Formula & Space group & Case & Functional & Remark & Phonon thermal conductivity normal to the c-axis at 300 K [W/(m·K)] & Lattice thermal conductivity along the c axis at 300 K [W/(m·K)] \\
\hline
rutile GeO2 & P42/mnm & W_{Ge} defect, net charge +1, 1 unpaired e⁻, 1E20 defects/cc, free-carrier scattering omitted & r2SCAN + T-matrix and Boltzmann transport & this method missed its lab check on dopants that give free carriers; the defect's scattering is probably a little low; leaves out scattering by the defect's spin or reorientation & 33.4 & 54.3 \\